First-principles data

an intermediate of the gas-phase oxidative addition Rh(MeCp) + H2 → RhH2(MeCp), triplet, with both the old and the new bonds | ωB97X-D3(BJ) | H-H distance (bond that the reaction breaks) 0.87 Å | H-H Mayer bond order (bond that the reaction breaks) 0.63 | Rh-H distance (bond that the reaction forms) 1.72 Å | Rh-H Mayer bond order (bond that the reaction forms) 0.38
gas-phase H2 oxidative addition at (acac)Rh(COD) forming (acac)RhH2(COD), acac: acetylacetonate, cod: 1,5-cyclooctadiene | ωB97X-D3(BJ) (remark: a species has a lower, rearranged form) | H-H distance (broken bond, in the product) 1.96 Å | H-H Mayer bond order (broken bond, in the product) 0.03 | Rh-H distance (new bond in the product) 1.53 Å | Hirshfeld charge on the Rh in the product 0.36 e
gas-phase oxidative addition IrCp(CO) + H2 → IrH2Cp(CO) | ωB97X-D3(BJ) | H-H distance (broken bond, in the product) 1.97 Å | H-H Mayer bond order (broken bond, in the product) 0.03 | Ir-H distance (new bond in the product) 1.58 Å | Ir-H Mayer bond order (new bond in the product) 0.88 | Hirshfeld charge on the Ir in the product 0.06 e
homogeneous gas reaction in which RhCl(CO) oxidatively adds H2 to afford RhH2Cl(CO) | ωB97X-D3(BJ) | H-H distance (broken bond, in the product) 1.98 Å | H-H Mayer bond order (broken bond, in the product) 0.02 | Rh-H distance (new bond in the product) 1.50 Å | Rh-H Mayer bond order (new bond in the product) 0.96 | Hirshfeld charge on the Rh in the product 0.33 e